Li₄MoFe₃P₄ (Amm2) (-3% isotropic strain within the (100) plane) was studied in GGA-PBE (remark: doubtful), where its strain energy equals 12.12 meV/atom. BaSrTi₂O₆ (Fm3̄m) (ε_[001] = -1.6%, uniaxial) was studied in PET-OMat-S (machine-learned potential), where its strain energy equals 2.602 meV/atom and its σ (uniaxial, tension positive) equals -4.164 GPa. Within PET-OMat-S (machine-learned potential), Ga₃As₂Sb (Cm) (ε_[001] = +1.6%, uniaxial) is found to have a strain energy of 1.698 meV/atom and a σ (uniaxial, tension positive) of 1.342 GPa. Within GGA-PBE, Pb2TiSnO6 (Fm-3m) (+2% uniaxial strain along [001]) is found to have a strain energy of 3.003 meV/atom and a σ (uniaxial, tension positive) of 3.618 GPa. HfSSe (P3m1) (-1.2% isotropic strain within the (0001) plane) was studied in rev-vdW-DF2, where its strain energy equals 3.351 meV/atom and its average in-plane stress (σ_xx + σ_yy)/2 (tensile > 0) equals -1.940 GPa. Within PET-OMAD-S (machine-learned potential), Hf2ZrCN2 (Imm2) (+2% biaxial strain in the (001) plane, other dimensions held) is found to have a strain energy of 16.32 meV/atom and an average in-plane stress (σ_xx + σ_yy)/2 (tensile > 0) of 10.70 GPa. Within PET-MAD-S 1.6 (machine-learned potential), Cu₂InAlSe₄ (P3̄m1) (ε_[112̄0] = +2.25%, uniaxial) is found to have a strain energy of 2.129 meV/atom and a σ (uniaxial, tension positive) of 1.232 GPa. V₂W₃C₂N₃ (Pm) ((001) biaxial strain, ε_∥ = +3%, ε_⊥ = 0) was studied in CHGNet 0.3.0 (machine-learned potential), where its strain energy equals 30.82 meV/atom and its average in-plane stress (σ_xx + σ_yy)/2 (tensile > 0) equals 15.94 GPa. RbTlBi2O4 (C2) (+2% uniaxial strain along [100]) was studied in MACE-MPA-0 (machine-learned potential), where its strain energy equals 1.161 meV/atom and its σ (uniaxial, tension positive) equals 0.430 GPa. Within GGA-PBEsol, Ga₆AlP₂As₅ (Cm) (ε_[100] = +1%, uniaxial) is found to have a strain energy of 0.589 meV/atom and a σ (uniaxial, tension positive) of 0.863 GPa. pyrophanite (MnTiO3) (R-3) (+2.25% shear strain between [1-100] and [11-20]) was studied in rigid-ion Morse (force field), where its strain energy equals 1.608 meV/atom and its shear stress equals 2.034 GPa. In3Ga2P3As2 (Imm2) (+0.5% biaxial strain in the (001) plane) was studied in GGA-PBEsol, where its strain energy equals 0.324 meV/atom and its average in-plane stress (σ_xx + σ_yy)/2 (tensile > 0) equals 0.473 GPa.